DFT results

When Be/Sn co-substituted wurtzite AlN with cation-site fractions of 4.17% Be and 4.17% Sn (no applied stress, one SQS realization with cell contents Al44Be2Sn2N48) is calculated with r²SCAN, the basal-plane static dielectric constant at fixed strain is 8.14 and the ε_zz (static, z ∥ c) at constant strain is 9.55. When Ca/Hf co-substituted wurtzite GaN with cation-site fractions of 4.17% Ca and 4.17% Hf (no applied stress, one SQS realization with cell contents Ga44Ca2Hf2N48) is calculated with PBEsol (remark: not checked against measurements), the basal-plane static dielectric constant at fixed strain is 10.45 and the ε_zz (static, z ∥ c) at constant strain is 11.90. We ran PBEsol on hexagonal wurtzite GaN with a cation-site Be fraction of 8.33% and an anion-site O fraction of 8.33% (no applied stress, one SQS realization with cell contents Ga44Be4N44O4) (remark: not checked against measurements) and found that its basal-plane static dielectric constant at fixed strain is 10.64 and its ε_zz (static, z ∥ c) at constant strain is 11.66. When Ca/V co-substituted wurtzite AlN with cation-site fractions of 8.33% Ca and 4.17% V (no applied stress, one SQS realization with cell contents Al42Ca4V2N48) is calculated with HSE06, the basal-plane static dielectric constant at fixed strain is 8.72 and the ε_zz (static, z ∥ c) at constant strain is 10.51. We ran r2SCAN+rVV10 on wurtzite Al0.67Sc0.33N alloyed with Y at 16.7% of the cation sites ((0001) growth plane, -2% biaxial strain, disorder represented by a single quasi-random Al24Sc16Y8N48 supercell) (remark: not checked against measurements) and found that its basal-plane static dielectric constant at fixed strain is 10.49 and its ε_zz (static, z ∥ c) at constant strain is 13.98. We ran r²SCAN on wurtzite ZnO alloyed with Mg at 8.33% of the cation sites (no applied stress, one SQS realization with cell contents Zn44Mg4O48) (remark: not checked against measurements) and found that its basal-plane static dielectric constant at fixed strain is 8.38 and its ε_zz (static, z ∥ c) at constant strain is 9.27. We ran PBEsol on wurtzite GaN with Sc on 25% of the cation sites ((0001) film at -1% biaxial strain, one quasi-random Ga36Sc12N48 cell) (remark: not checked against measurements) and found that its basal-plane static dielectric constant at fixed strain is 10.78 and its ε_zz (static, z ∥ c) at constant strain is 12.71. We ran LDA on wurtzite Al0.75Sc0.25N alloyed with Ga at 50% of the cation sites (no applied stress, one SQS realization with cell contents Ga24Sc12Al12N48) and found that its basal-plane static dielectric constant at fixed strain is 10.24 and its ε_zz (static, z ∥ c) at constant strain is 12.57. We ran r2SCAN+rVV10 on Zn/W co-substituted wurtzite GaN with cation-site fractions of 12.5% Zn and 4.17% W (no applied stress, one SQS realization with cell contents Ga40Zn6W2N48) (remark: not checked against measurements) and found that its basal-plane static dielectric constant at fixed strain is 10.78 and its ε_zz (static, z ∥ c) at constant strain is 12.58. When Li/Ta co-substituted wurtzite AlN with cation-site fractions of 16.7% Li and 16.7% Ta (no applied stress, one SQS realization with cell contents Al32Li8Ta8N48) is calculated with PBEsol, the basal-plane static dielectric constant at fixed strain is 11.03 and the ε_zz (static, z ∥ c) at constant strain is 24.57. When Si-doped wurtzite Al0.75Sc0.25N with Si on 6.25% of cation sites and charge-compensating vacancies on 2.08% of cation sites ((0001) growth plane, -3% biaxial strain, disorder represented by a single quasi-random Al32Sc12Si3N48 supercell) is calculated with LDA (remark: not checked against measurements), the basal-plane static dielectric constant at fixed strain is 9.47 and the ε_zz (static, z ∥ c) at constant strain is 11.79. When Sr/Ge co-substituted wurtzite AlN with cation-site fractions of 4.17% Sr and 4.17% Ge (no applied stress, one SQS realization with cell contents Al44Sr2Ge2N48) is calculated with r²SCAN, the basal-plane static dielectric constant at fixed strain is 8.24 and the ε_zz (static, z ∥ c) at constant strain is 10.30. When Ca/Nb co-substituted wurtzite GaN with cation-site fractions of 4.17% Ca and 2.08% Nb (no applied stress, one SQS realization with cell contents Ga45Ca2NbN48) is calculated with HSE06 (remark: not checked against measurements), the basal-plane static dielectric constant at fixed strain is 9.73 and the ε_zz (static, z ∥ c) at constant strain is 10.95. We ran PBEsol on wurtzite Al0.75Sc0.25N alloyed with B at 8.33% of the cation sites ((0001) growth plane, +1% biaxial strain, disorder represented by a single quasi-random Al32Sc12B4N48 supercell) (remark: not checked against measurements) and found that its basal-plane static dielectric constant at fixed strain is 10.45 and its ε_zz (static, z ∥ c) at constant strain is 13.70. When Mg/Ta co-substituted wurtzite AlN with cation-site fractions of 8.33% Mg and 4.17% Ta (no applied stress, one SQS realization with cell contents Al42Mg4Ta2N48) is calculated with r2SCAN+rVV10, the basal-plane static dielectric constant at fixed strain is 8.12 and the ε_zz (static, z ∥ c) at constant strain is 9.80. We ran PBEsol on lanthanum-doped wurtzite AlN, 25% of cation sites, column-ordered along the c direction (variable-cell relaxation to zero stress, Al36La12N48 supercell) and found that its basal-plane static dielectric constant at fixed strain is 14.45 and its ε_zz (static, z ∥ c) at constant strain is 15.09. We ran HSE06 on Mg/Sn co-substituted wurtzite AlN with cation-site fractions of 8.33% Mg and 8.33% Sn (no applied stress, one SQS realization with cell contents Al40Mg4Sn4N48) and found that its basal-plane static dielectric constant at fixed strain is 8.13 and its ε_zz (static, z ∥ c) at constant strain is 9.84. We ran LDA on Mg/Sn co-substituted wurtzite AlN with cation-site fractions of 12.5% Mg and 12.5% Sn (no applied stress, one SQS realization with cell contents Al36Mg6Sn6N48) and found that its basal-plane static dielectric constant at fixed strain is 8.84 and its ε_zz (static, z ∥ c) at constant strain is 10.62. When Hf-doped wurtzite Al0.75Sc0.25N with Hf on 6.25% of cation sites and charge-compensating vacancies on 2.08% of cation sites ((0001) growth plane, -1% biaxial strain, disorder represented by a single quasi-random Al32Sc12Hf3N48 supercell) is calculated with LDA (remark: not checked against measurements), the basal-plane static dielectric constant at fixed strain is 9.75 and the ε_zz (static, z ∥ c) at constant strain is 15.10. When wurtzite AlN with Ca on 16.7% of the cation sites and Zr on 16.7% of the cation sites ((0001) film at -1% biaxial strain, one quasi-random Al32Ca8Zr8N48 cell) is calculated with r²SCAN (remark: not checked against measurements), the basal-plane static dielectric constant at fixed strain is 10.17 and the ε_zz (static, z ∥ c) at constant strain is 13.11. When wurtzite AlN with Zn on 16.7% of the cation sites and Ti on 16.7% of the cation sites ((0001) film at -3% biaxial strain, one quasi-random Al32Zn8Ti8N48 cell) is calculated with PBEsol (remark: not checked against measurements), the basal-plane static dielectric constant at fixed strain is 10.26 and the ε_zz (static, z ∥ c) at constant strain is 11.97. We ran LDA on wurtzite ZnO with Mg on 50% of the cation sites ((0001) film at -3% biaxial strain, one quasi-random Zn24Mg24O48 cell) (remark: not checked against measurements) and found that its basal-plane static dielectric constant at fixed strain is 6.71 and its ε_zz (static, z ∥ c) at constant strain is 7.26. We ran HSE06 on wurtzite Al0.67Sc0.33N with Si on 8.33% of the cation sites and C on 8.33% of the anion sites (stress-free, one quasi-random Al28Sc16Si4C4N44 cell) and found that its basal-plane static dielectric constant at fixed strain is 9.69 and its ε_zz (static, z ∥ c) at constant strain is 14.35. When wurtzite ZnS alloyed with Mg at 8.33% of the cation sites (no applied stress, one SQS realization with cell contents Zn44Mg4S48) is calculated with LDA (remark: not checked against measurements), the basal-plane static dielectric constant at fixed strain is 8.34, the ε_zz (static, z ∥ c) at constant strain is 8.84, the optical dielectric constant normal to the c-axis is 5.90 and the ε_∞,∥ is 6.03. We ran r2SCAN+rVV10 on wurtzite Al0.75Sc0.25N alloyed with Ga at 16.7% of the cation sites ((0001) growth plane, +2% biaxial strain, disorder represented by a single quasi-random Al28Sc12Ga8N48 supercell) (remark: not checked against measurements) and found that its basal-plane static dielectric constant at fixed strain is 9.70 and its ε_zz (static, z ∥ c) at constant strain is 13.28. We ran r²SCAN on wurtzite GaN with In on 33.3% of the cation sites ((0001) film at -2% biaxial strain, one quasi-random Ga32In16N48 cell) (remark: not checked against measurements) and found that its basal-plane static dielectric constant at fixed strain is 10.22 and its ε_zz (static, z ∥ c) at constant strain is 11.65. We ran HSE06 on wurtzite Al0.67Sc0.33N:Mg (6.25% of cation sites) with compensating N vacancies (2.08% of N sites) (no applied stress, one SQS realization with cell contents Al29Sc16Mg3N47) and found that its basal-plane static dielectric constant at fixed strain is 9.34 and its ε_zz (static, z ∥ c) at constant strain is 13.15. We ran r2SCAN+rVV10 on wurtzite Ga0.75Sc0.25N alloyed with Al at 50% of the cation sites (no applied stress, one SQS realization with cell contents Al24Sc12Ga12N48) (remark: not checked against measurements) and found that its basal-plane static dielectric constant at fixed strain is 9.49 and its ε_zz (static, z ∥ c) at constant strain is 12.22. When Mg/Si co-substituted wurtzite Al0.75Sc0.25N with cation-site fractions of 4.17% Mg and 4.17% Si (no applied stress, one SQS realization with cell contents Al32Sc12Si2Mg2N48) is calculated with PBEsol, the basal-plane static dielectric constant at fixed strain is 9.68 and the ε_zz (static, z ∥ c) at constant strain is 13.01. When wurtzite GaN alloyed with In at 8.33% of the cation sites ((0001) growth plane, -3% biaxial strain, disorder represented by a single quasi-random Ga44In4N48 supercell) is calculated with LDA (remark: not checked against measurements), the basal-plane static dielectric constant at fixed strain is 9.32 and the ε_zz (static, z ∥ c) at constant strain is 10.66. When wurtzite GaN with Sc on 16.7% of the cation sites (stress-free, one quasi-random Ga40Sc8N48 cell) is calculated with r2SCAN+rVV10 (remark: not checked against measurements), the basal-plane static dielectric constant at fixed strain is 10.12 and the ε_zz (static, z ∥ c) at constant strain is 11.70. When Si-doped wurtzite GaN with Si on 12.5% of cation sites and charge-compensating vacancies on 4.17% of cation sites (no applied stress, one SQS realization with cell contents Ga40Si6N48) is calculated with r²SCAN (remark: not checked against measurements), the basal-plane static dielectric constant at fixed strain is 9.59 and the ε_zz (static, z ∥ c) at constant strain is 10.61.